First-principles data

compound, system, theory, d(Ru-O) for the reacting bond of reactant 1 [Å], Mayer bond order (MBO) of the reactive Ru–O bond in the first reactant, Ru Hirshfeld charge (first reactant) [e], d(H–I) of the reacting bond in the second reactant [Å], MBO(H–I) for the reacting bond in the second reactant
the gas-phase protolysis Ru(acac)2(CO)2 + HI → Ru(acac)I(CO)2 + Hacac, "Hacac: acetylacetone (enol), acac: acetylacetonate", ωB97X-D3(BJ), 2.05, 0.96, 0.45, 1.61, 0.99